Simulation summary

With r²SCAN, we obtain for Rb2TiO3 [Cmce] a one-dimensional rms displacement of Rb atoms at 0 K of 0.052 Å, a one-dimensional rms displacement of Ti atoms at 0 K of 0.043 Å and a one-dimensional rms displacement of O atoms at 0 K of 0.070 Å.
Calculations on orthorhombic InSr [Fdd2] with r2SCAN with spin–orbit coupling (remark: The undoped crystal's own electrons and holes change the coefficient by 10 μV/K or more up to 10²⁰ per cm³ at 300 K, up to 10²¹ at 600 K and up to 10²¹ at 900 K, and the second set's often at heavier doping and lower temperature too. Those values, of which some even have their sign reversed, hang on the overlap, and on giving electrons and holes the same relaxation time. r2SCAN can close a real gap. HSE06 gives these bands no gap) yield a Seebeck coefficient Sa of the undoped material at 300 K of -35 μV/K, a Seebeck coefficient Sa of the undoped material at 600 K of -52 μV/K, a Seebeck coefficient Sa of the undoped material at 900 K of -56 μV/K, a Seebeck tensor component Sbb at 300 K without doping of -76 μV/K, a Seebeck tensor component Sbb at 600 K without doping of -120 μV/K and a Seebeck tensor component Sbb at 900 K without doping of -129 μV/K.
With HSE06, we obtain for triclinic F6MgV [P-1] an ε_inf of 2.25, an optical index n of 1.50, a refractive index anisotropy (Δn) of 0.012, a below-gap reflectance of 0.040 and an electronic part of the polarisability (αel) of 7.03 Å³ per formula unit.
With r²SCAN, we obtain for Mg3WO6 [R-3] (at 300 K) a percentage ratio of third-order to harmonic forces under classical thermal sampling of 15, a 100 × τ_4ph⁻¹/τ_total⁻¹ for heat-carrying modes of 8 and a tunnelling contribution as a percentage of thermal conductivity of 22.
With r²SCAN, we obtain for monoclinic F7HfY [P2_1] (remark: signs depend on the cell's orientation) a SHG tensor component d14 of -0.03 pm/V, a SHG tensor component d23 of -0.02 pm/V, a SHG tensor component d22 of -0.02 pm/V and a SHG tensor component d16 of 0.00 pm/V.
Calculations on gamma-lithium iron(III) oxide [I4_1/amd] with r2SCAN+U yield a vibrational free energy F_vib at T = 50 K of 67 meV per atom, a vibrational free energy F_vib at T = 100 K of 66 meV per atom, a vibrational free energy F_vib at T = 200 K of 60 meV per atom, a vibrational free energy F_vib at T = 298 K of 46 meV per atom, a vibrational free energy F_vib at T = 600 K of -32 meV per atom and a vibrational free energy F_vib at T = 1000 K of -190 meV per atom.
With r²SCAN, we obtain for full-Heusler AlCo2Fe a vibrational free energy F_vib at T = 50 K of 48 meV per atom, a vibrational free energy F_vib at T = 100 K of 46 meV per atom, a vibrational free energy F_vib at T = 200 K of 37 meV per atom, a vibrational free energy F_vib at T = 298 K of 18 meV per atom, a vibrational free energy F_vib at T = 600 K of -80 meV per atom and a vibrational free energy F_vib at T = 1000 K of -269 meV per atom.
With HSE06 with spin–orbit coupling, we obtain for holes in triclinic strontium lithium nitridoaluminate [P-1] a largest ratio of power factor to scattering time at 300 K of 7.9 ×10¹⁰ W/(m K² s), a largest ratio of power factor to scattering time at 600 K of 15 ×10¹⁰ W/(m K² s) and a largest ratio of power factor to scattering time at 900 K of 19 ×10¹⁰ W/(m K² s).